DFT results

r2SCAN gives Sc2NiRhAl4 [Amm2] a free-carrier plasma frequency of 3.90 eV, a v_F,rms of 4.02 ×10⁵ m/s, a product of electrical resistivity ρ and carrier mean free path λ of 14.2 ×10⁻¹⁶ Ω m², a minimum plasma energy ħω_p of 3.10 eV, a maximum plasma frequency of 4.60 eV and a product of resistivity and electron mean free path along the most favourable axis of 11.0 ×10⁻¹⁶ Ω m².
r²SCAN+rVV10 gives Ba₂AlSbS₅ [Pnma] a n(S 3p) per atom summed over filled states of 5.0 and a centre of gravity of the occupied S 3p states with respect to the top of the valence band of -1.75 eV.